Simulation summary

hydroxylated wurtzite ZnO(0001) (5.6 bridging OH/nm²), reaction C6H6N* + H* → aniline at a full inhibitor layer of aniline (bound by aniline + OH* → C6H6N* + H2O; 4.9 per nm²), 1.44 nm² cell
functional: optB88-vdW//r2SCAN+rVV10
remark: r2SCAN+rVV10 missed its lab check on layers' densities and losses; the polar slab has an unscreened field
highest energy barrier from a minimum lying on the path itself: 1.84 eV
byproduct desorption energy, E_des: 0.92 eV